formula	case	method	remark	shortest As–Ga bond length [Å]	largest bonded As–Ga distance [Å]	interatomic distance of the As-Si bond (substrate to adsorbate) [Å]
bare GaAs (110) substrate	surface As atom (bonded to 3 Ga, and to Si of the adsorbate; 0.4 Å below the adsorbate-free surface's top heavy atom) beside reacted SiH2I2 (split into H2ISi (on As) and I (on Ga)), adsorbed at a surface density of 0.74 × 10¹⁴ per cm²	r2SCAN+rVV10	other products may be lower	2.45	2.55	2.33